[vdW-DF3-opt1] TiRh5 (Cmmm), (100) surface, 5.7 Å film (remark: doubtful: it includes the strain energy of another functional's geometry): surface energy = 2.88 J/m²
[LDA] RhZrGe(010) (Pnma, No. 62), slab thickness = 6.0 Å (remark: doubtful: it includes the strain energy of another functional's geometry): surface energy = 2.36 J/m²
[r²SCAN+SOC] Ti₂Sr₃O₆(101) (I4/mmm, No. 139), slab thickness = 11.5 Å (remark: doubtful: it includes the strain energy of another functional's geometry): surface energy = 1.02 J/m²
[r2SCAN] RhMoTaTi(110) (F4̄3m, No. 216), slab thickness = 11.1 Å: surface energy = 2.73 J/m²
[r²SCAN+D3(BJ)] Pd₄RhTi₅(110) (P4/mmm, No. 123), slab thickness = 8.0 Å: surface energy = 2.44 J/m²
[LDA] Y₃CBi(100) (P4/mbm, No. 127), slab thickness = 3.4 Å (remark: doubtful: it includes the strain energy of another functional's geometry): surface energy = 1.29 J/m²
[PET-OMat-S (machine-learned potential)] Co2NiAgAl4 (Cmmm), (100) surface, 15.1 Å film: surface energy = 1.70 J/m²
[vdW-DF] Ni₄Pt₅(001) (C2/m, No. 12), slab thickness = 7.6 Å (remark: doubtful: it includes the strain energy of another functional's geometry): surface energy = 2.05 J/m²
[r2SCAN] Pt₃CoFe₄(100) (I4/mmm, No. 139), slab thickness = 7.5 Å: surface energy = 2.26 J/m²
[PET-OMat-S (machine-learned potential)] Co2Pt2Ni3 (C2/m), (100) surface, 12.0 Å film: surface energy = 2.35 J/m²
[PBEsol] Sn₂Ir(311) (Fm3̄m, No. 225), slab thickness = 7.7 Å: surface energy = 1.30 J/m²
[PBEsol] Ta₄CN(010) (C2/m, No. 12), slab thickness = 9.3 Å: surface energy = 3.49 J/m²